the reaction NbF2* + H* → NbF* + HF* on Si-terminated NbSi2(10-12) was studied in rev-vdW-DF2 (remark: the saddle is only one stage's, and another may be higher; DFT didn't follow the whole path; the saddle is mainly another motion than the bond's breaking), where its transition-state Nb–F bond length for the bond being broken equals 2.51 Å, its d_TS(F-H), forming bond equals 0.96 Å, its magnitude of the TS imaginary frequency with the slab atoms held fixed equals 50 cm-1, its total net Bader charge of the adsorbed species in the TS geometry equals 0.63 e and its zero-point energy correction to the forward activation energy equals 0.05 eV.